DFT results

r²SCAN+U predicts that MgMnGa2O6 [R3] (at T = 600 K) has a lattice thermal conductivity within one 100 nm grain (a) of 4.1 W/(m K), a lattice thermal conductivity within one 100 nm grain (b) of 4.1 W/(m K) and a lattice thermal conductivity within one 100 nm grain (c) of 4.0 W/(m K).
r2SCAN gives V3Se4 [C2/m] a mean phonon frequency (V) of 204 cm-1 and a mean phonon frequency (Se) of 164 cm-1.
r²SCAN+U and HSE06 predicts that CrSnAsO6 [P42nm] has a static permittivity of 11.9.
r²SCAN+rVV10 predicts that Ag2MnGeTe4 [I-42m] (at 300 K) has a cubic forces at classical thermal displacements percent of harmonic of 24, a four phonon percent of heat carrying phonons scattering of 27 and a tunnelling percent of conductivity of 10.
r²SCAN with spin–orbit coupling gives negative charge carriers (e⁻) in Sc3AsTe3 [P21/m] (remark: The undoped crystal's own electrons and holes change the coefficient by 10 μV/K or more up to 10²⁰ per cm³ at 300 K, up to 10²¹ at 600 K and up to 10²¹ at 900 K, and the second set's often at heavier doping and lower temperature too. Those values hang on the overlap, and on giving electrons and holes the same relaxation time. r2SCAN can close a real gap) a highest power factor over relaxation time (300 K) of 3.5 ×10¹⁰ W/(m K² s), a highest power factor over relaxation time (600 K) of 6.7 ×10¹⁰ W/(m K² s) and a highest power factor over relaxation time (900 K) of 13 ×10¹⁰ W/(m K² s).
r²SCAN and HSE06 gives CuZnV2O7 [C2] a strongest infrared line of 675 cm-1, a strongest infrared line's intensity of 3005 km/mol, a total infrared intensity of 10977 km/mol and a highest polar longitudinal frequency of 1011 cm-1.
r²SCAN+U predicts that NiCoP2O7 [C2] has an isochoric specific heat at 298 K of 0.620 J/(g K).
r2SCAN gives BaMg2FeH8 [P-3m1] a rms displacement along one axis at 298 K (Ba) of 0.090 Å, a rms displacement along one axis at 298 K (Mg) of 0.093 Å, a rms displacement along one axis at 298 K (Fe) of 0.072 Å and a rms displacement along one axis at 298 K (H) of 0.158 Å.
r²SCAN+rVV10 gives ordered Hg0.75Cd0.25S [Pmn21] (remark: may be too low, without LO-TO splitting) a highest phonon frequency of 296 cm-1.
r2SCAN gives SrRhTeO6 [P-31c] a vibrational free energy (50 K) of 69 meV/atom, a vibrational free energy (100 K) of 67 meV/atom, a vibrational free energy (200 K) of 58 meV/atom, a vibrational free energy (298 K) of 42 meV/atom, a vibrational free energy (600 K) of -44 meV/atom and a vibrational free energy (1000 K) of -212 meV/atom.
r2SCAN predicts that InBS2 [R-3m] has an electronic permittivity of 7.85, an ionic permittivity of 18.0, a refractive index of 2.80, a birefringence of 0.209, a reflectance below the gap of 0.225 and an electronic polarisability of 13.9 Å³ per formula unit.
HSE06 with spin–orbit coupling predicts that negative charge carriers (e⁻) in CdBeTe2 [I-42d] has a Seebeck coefficient at 600 K (doping 1e+18 per cm³) of -587 μV/K, a Seebeck coefficient at 600 K (doping 1e+19 per cm³) of -392 μV/K, a Seebeck coefficient at 600 K (doping 1e+20 per cm³) of -217 μV/K and a Seebeck coefficient at 600 K (doping 1e+21 per cm³) of -93 μV/K.
r2SCAN predicts that CaFe2O4-type BaDy2O4 has a highest phonon frequency of 581 cm-1, a highest longitudinal phonon frequency at gamma of 581 cm-1, a mean phonon frequency of 265 cm-1, a Debye temperature of the mean phonon frequency of 508 K, a widest phonon gap of 19 cm-1 and a zero point energy of 49.2 meV/atom.
r²SCAN+U gives Zn2Mn(PO4)2 [P21/c] a rms displacement at 298 K (Zn, a) of 0.099 Å, a rms displacement at 298 K (Zn, b) of 0.090 Å, a rms displacement at 298 K (Zn, c) of 0.096 Å, a rms displacement at 298 K (Mn, a) of 0.092 Å, a rms displacement at 298 K (Mn, b) of 0.084 Å and a rms displacement at 298 K (Mn, c) of 0.092 Å.
HSE06 with spin–orbit coupling predicts that C12H2AgBr2N4 [P-1] has a undoped conductivity over relaxation time (third, 300 K) of 6.1e-05 ×10¹⁸ per Ω m s, a undoped conductivity over relaxation time (third, 600 K) of 0.025 ×10¹⁸ per Ω m s and a undoped conductivity over relaxation time (third, 900 K) of 0.18 ×10¹⁸ per Ω m s.
HSE06 with spin–orbit coupling gives negative charge carriers (e⁻) in Cs2SiF6 [Fm-3m] a Seebeck coefficient at 600 K (doping 1e+18 per cm³) of -499 μV/K, a Seebeck coefficient at 600 K (doping 1e+19 per cm³) of -303 μV/K and a Seebeck coefficient at 600 K (doping 1e+20 per cm³) of -128 μV/K.
r2SCAN gives AgNO3 [R3c] (remark: signs depend on the cell's orientation) an ions' part of the Pockels coefficient (r13) of 10.2 pm/V, an ions' part of the Pockels coefficient (r33) of 5.50 pm/V, an ions' part of the Pockels coefficient (r51) of 0.24 pm/V and an ions' part of the Pockels coefficient (r22) of -0.53 pm/V.
r2SCAN gives Heusler YCu2In [Fm-3m] a plasma energy of 5.0 eV, a root mean square Fermi speed of 0.70 ×10⁶ m/s, a coupling weighted logarithmic mean phonon energy of 11 meV, a coupling weighted root mean square phonon energy of 13 meV, a lambda times mean square phonon energy of 65 meV² and a phonon energy below which half of lambda lies of 11 meV.
r2SCAN gives La(SeO4)F [C2/m] a strongest infrared line of 790 cm-1, a strongest infrared line's intensity of 841 km/mol, a total infrared intensity of 3900 km/mol and a highest polar longitudinal frequency of 994 cm-1.
HSE06 with spin–orbit coupling gives holes in Mg6Bi2PN [Fm-3m] a highest power factor over relaxation time (with a coefficient of at least 100 microvolt per K, 300 K) of 4.7 ×10¹⁰ W/(m K² s) and a highest power factor over relaxation time (with a coefficient of at least 100 microvolt per K, 600 K) of 13 ×10¹⁰ W/(m K² s).
r²SCAN+rVV10 gives Bi2MgSe4 [R-3m] a rms displacement along one axis at 0 K (Bi) of 0.037 Å, a rms displacement along one axis at 0 K (Mg) of 0.063 Å and a rms displacement along one axis at 0 K (Se) of 0.045 Å.
r2SCAN predicts that omeiite (OsAs2) has a rms displacement along one axis at 298 K (Os) of 0.048 Å and a rms displacement along one axis at 298 K (As) of 0.056 Å.
PBEsol with spin–orbit coupling predicts that Th [Fm-3m] has a phonon energy below which half of the resistivity at 77 K lies of 9.1 meV.
HSE06 with spin–orbit coupling gives holes in SrTiGe2O7 [C2] a Seebeck coefficient at 600 K (doping 1e+18 per cm³) of 769 μV/K, a Seebeck coefficient at 600 K (doping 1e+19 per cm³) of 571 μV/K, a Seebeck coefficient at 600 K (doping 1e+20 per cm³) of 374 μV/K and a Seebeck coefficient at 600 K (doping 1e+21 per cm³) of 190 μV/K.
r2SCAN gives BaAl4Sb2O12 [I4/m] (at 600 K) a median free path (heat carriers) of 21 nm, a median speed (heat carriers) of 3.1 km/s and a median lifetime (heat carriers) of 9.0 ps.
r²SCAN with spin–orbit coupling gives hole carriers in zinc-blende BeO a Seebeck coefficient at 900 K (doping 1e+18 per cm³) of 839 μV/K, a Seebeck coefficient at 900 K (doping 1e+19 per cm³) of 640 μV/K, a Seebeck coefficient at 900 K (doping 1e+20 per cm³) of 443 μV/K and a Seebeck coefficient at 900 K (doping 1e+21 per cm³) of 249 μV/K.
HSE06 with spin–orbit coupling gives holes in ZnAlAsS [R3m] a highest power factor over relaxation time (with a coefficient of at least 100 microvolt per K, 300 K) of 4.5 ×10¹⁰ W/(m K² s) and a highest power factor over relaxation time (with a coefficient of at least 100 microvolt per K, 600 K) of 21 ×10¹⁰ W/(m K² s).
r²SCAN+rVV10 predicts that YGaS3 [Ama2] (remark: without LO-TO splitting) has a top optical phonon of 387 cm-1.
r²SCAN+rVV10 gives Ca4SbNTe [Cmcm] (at T = 300 K) a lattice thermal conductivity of 4.1 W/(m K), an isotopically pure lattice thermal conductivity of 4.1 W/(m K), a lattice thermal conductivity in 100 nm grains of 2.6 W/(m K), a lattice thermal diffusivity of 2.8 mm²/s, an isochoric heat capacity of 1.48 MJ/(m³ K) and a heat capacity weighted anharmonic linewidth percent of frequency of 1.9.
r2SCAN predicts that Sm3Ru2Ge4 [C2/m] has an electron phonon coupling lambda of 0.42, a three lowest branches share of lambda of 19 %, a superconducting temperature without 4f moments of 0.36 K, a superconducting temperature anisotropic without 4f moments of 0.40 K, a superconducting temperature by McMillan's formula without 4f moments of 0.42 K and a superconducting temperature by Allen and Dynes formula without 4f moments of 0.42 K.
r²SCAN with spin–orbit coupling gives negative charge carriers (e⁻) in Cu3NbO4 [I-42m] (remark: The undoped crystal's own electrons and holes change the coefficient by 10 μV/K or more up to 10¹⁹ per cm³ at 300 K, up to 10²⁰ at 600 K and up to 10²⁰ at 900 K, and the second set's often at heavier doping and lower temperature too. Those values hang on the overlap, and on giving electrons and holes the same relaxation time. r2SCAN can close a real gap. HSE06 gives these bands a gap of 1.35 eV) a Seebeck coefficient at 600 K (doping 1e+18 per cm³) of -71 μV/K, a Seebeck coefficient at 600 K (doping 1e+19 per cm³) of -72 μV/K and a Seebeck coefficient at 600 K (doping 1e+20 per cm³) of -78 μV/K.
r²SCAN with spin–orbit coupling predicts that electrons in 2H-CuGaO2 [P63/mmc] has a Seebeck coefficient at 300 K (doping 1e+18 per cm³) of -404 μV/K, a Seebeck coefficient at 300 K (doping 1e+19 per cm³) of -212 μV/K and a Seebeck coefficient at 300 K (doping 1e+20 per cm³) of -66 μV/K.